HfO2 in Pca21, Al on Hf's site next to N on O's site, charge -1, spin 1/2, on the O site with 3 Hf at a mean 2.10 Å, about C1 symmetry, nucleus: O with 3 Hf at 2.04 to 2.14 Å, 2.88 Å from the atom with the most spin by r2SCAN on HSE06 geometries (remark: the electron may be partly the host's own; in a test radical the isotropic part was over 25% off the all-electron value) -> isotropic hyperfine interaction with the oxygen-17 nucleus -8.67 MHz, ¹⁷O dipolar hyperfine coupling T (A∥ = a_iso + 2T) -3.49 MHz
alpha-quartz SiO₂ in P3₂21, No. 154, defect pair of P at the Si position and P at the Si position, total spin moment of 1 μB in the -1 charge state and 0 μB in the -2 charge state, with a metastable structure in the -1 charge state by DD-r2SCAN (remark: one charge is never the lowest (negative U)) -> configuration coordinate displacement ΔQ for the -1/-2 transition 8.94 amu^½ Å, largest atom displacement on changing charge state, -1/-2 0.94 Å